First-principles data

Compound	Space group	System	Theory	Remark	Result
(001)-oriented SrRuO3/P4mm-PbTiO3/SrRuO3 heterostructure with SrO-terminated electrodes under short-circuit boundary conditions	-	9 cation planes thick, ending in TiO2, cubic perovskite SrRuO3 strained to fit the film, abrupt single-domain model, polarity named as it started, at the interface that the polarization points toward	r²SCAN+rVV10	not checked against measurements; the film lost most of its polarization as it relaxed	distance from the film's outermost cations to the electrode's first plane 1.93 Å; buckling of the electrode's first plane 0.01 Å; Bader charge of the nearer half of the electrode 1.18 e/nm²; mean Bader charge of the film's outermost O -1.29 e; greatest height of the film's O beyond its outermost cations 0.02 Å
Al(CH3)3* + RuCl2(CO)3* → Al(CH3)3Cl* + RuCl(CO)3* on RuAl(100) (Al termination)	-	-	rev-vdW-DF2	this method puts whole depositions too far uphill; an adsorbate has partly split	reaction energy (each species adsorbed separately) -0.69 eV
methylated amorphous SiO2 with 2.8 Si-CH3/nm² and 1.4 OH/nm² (model of SiOCH)	-	reaction OH* + MeSH → SMe* + H2O (MeSH = methanethiol), 1.45 nm² supercell	rev-vdW-DF2//r²SCAN+rVV10	not checked against measurements; one patch of a glass that a learned potential made; the slab may have a lower form	reaction energy (from the separated reactants to the adsorbed products) 0.11 eV; reaction energy (from the separated reactants to the separated products) 0.39 eV; desorption energy of the gaseous product 0.28 eV
TiN	Fm-3m	O migration by the interstitial mechanism, under 1 bar of O2, as if the solution stayed dilute and no compound formed	r²SCAN + harmonic transition-state theory	not checked against measurements	log10 of the permeability in atoms/(m s) (100 °C) -26.7; log10 of the permeability in atoms/(m s) (400 °C) -6.8; log10 of the permeability in atoms/(m s) (800 °C) 2.5
a-In–Ga–Zn–O with cation ratio In:Ga:Zn = 2:1:1	-	O atom (bonded to 2 In and 1 Ga; 2.92 Å from the defect) at interstitial H (charge -1; as H on metal; nearest metals Ga at 1.8 Å, In at 2.1 Å, Zn at 2.6 Å, Zn at 2.7 Å and In at 3.0 Å)	r²SCAN	not checked against measurements; a learned potential made the glass; usually not the lowest form at this charge; without the cell's charged background, about 0.2 eV higher per unit of positive charge; with the core hole its sign may differ	initial-state O 1s binding-energy shift (relative to its element's mean in the defect-free film) -0.25 eV; initial-state O 1s binding-energy shift (relative to the same atom without the defect) -0.06 eV
gaseous tris(acetylacetonato)rhodium (Rh(acac)3)	-	C atom (bonded to H and 2 C; one of 3 alike), isolated molecule	PBEsol ΔSCF on r²SCAN+rVV10 geometries	its lab check passed, but lacked some of these elements	core-level C 1s binding energy (from the vacuum level, calibrated to one measured line) 289.29 eV; core-level C 1s binding-energy shift (relative to C bonded to 4 H in gaseous CH4) -1.55 eV
Si(100)-(2×1), with one H on each dimer atom	-	etch step (*Si)2(*SiH)Si(CH3) + HF(g) → (*Si)2SiF(CH3) + *SiH2 (HF breaking the Si-Si dimer bond), 1.18 nm² cell	RPBE//r²SCAN+rVV10	r2SCAN+rVV10 missed its lab check on barriers	activation barrier (from the adsorbed state) 1.72 eV; transition-state energy (relative to the separated reactants) 1.72 eV; reverse barrier 2.29 eV
the aqueous oxidation of the Si-H bond of Si(GeH3)2(SiH3)-H (a cluster model of SiGe) by HO2⁻	-	3 further explicit waters, etchant at 1 mol/L, multistep oxidation	ωB97M-V/SMD//B3LYP-D4	this method missed its lab check; probably too high, as this functional overestimates saddles with a long O-O bond	Gibbs energy barrier at 25 °C (largest rise from the reactants or any minimum reached first) 96.0 kJ/mol; log10 of the Eyring rate per bond in s⁻¹ (25 °C, 1 mol/L of etchant) -4.0; log10 of the second-order Eyring rate constant per bond in L mol⁻¹ s⁻¹ (25 °C, dilute limit) -4.0
a-InGaZnO4 obtained at a quenching rate of 270 K ps⁻¹	-	Zn atom (bonded to 4 O at 1.93 to 2.12 Å), melt-quench model no. 1, without defects	LAK on r²SCAN geometries	such values missed their lab check; a learned potential made the glass	quadrupole coupling C_Q of ⁶⁷Zn 21.7 MHz
gas-phase dissociative electron attachment e⁻ + acac → CH3CCHC(O)CH3⁻ + O	-	parent molecule: the neutral radical of the acetylacetonato ligand	CCSD(T)//ωB97X-D3(BJ)	not checked against measurements	thermochemical threshold energy at 0 K 3.91 eV
gas-phase ion-pair formation e⁻ + Al(CH2SiMe3)Cl2 → Al(CH2SiMe3)Cl⁺ (rearranged) + Cl⁻ + e⁻	-	-	r²SCAN-D4//ωB97X-D3(BJ)	not checked against measurements	thermochemical threshold energy at 0 K 7.74 eV
wurtzite zinc(II) oxide	-	indium at the zinc position	HSE	-	distance from the In atom to its nearest neighbour, O (charge +1) 2.04 Å; displacement of the In atom from the lattice site (charge +1) 0.02 Å
adsorbate-free Cu (111) facet	-	C atom (bonded to H and 2 N; C-N 1.33 to 1.35 Å) of intact adsorbed 1,2,4-triazole, adsorption density 1.14 nm⁻²	r²SCAN ΔSCF on r²SCAN+rVV10 geometries	its lab check passed, but had no case like this	core-level C 1s binding energy (from the Fermi level, calibrated to one measured line) 286.11 eV
hydrogen-terminated Si(001)-2×1 surface with one arsenic atom just beneath the reaction site	-	reaction H* + H* → H2(g) (recombinative desorption) at the two atoms of one dimer (Si-H and Si-H), 2.36 nm² surface cell	r²SCAN+rVV10	this method missed its lab check on barriers	activation barrier 2.29 eV
β-Ga2O3	C2/m	Zn on Ga's site, in its lowest form at each charge	DD-r²SCAN	the supercell may bias an open shell's anisotropy; not checked against measurements	slope of the formation energy with tensile biaxial strain in the (001) plane (charge +1, Fermi level at the valence band top) -139 meV/%; slope of the formation energy with tensile strain under uniaxial stress along [100] (charge +1, Fermi level at the valence band top) -81 meV/%
gas-phase dissociation HfCl3(OtBu) → HfCl3 + OtBu	-	-	PBE0-D3(BJ)//ωB97X-D3(BJ)	not checked against measurements	bond dissociation energy at 0 K 5.37 eV